First-principles data

formula & symmetry & method & Im ε$_{inter}$ at ħω = 3 eV & Im ε$_{inter}$ at ħω = 5 eV \\
\hline
ZrPd$_4$Zn$_2$In & P4/mmm, No. 123 & r2SCAN meta-GGA & 16 & 7.6 \\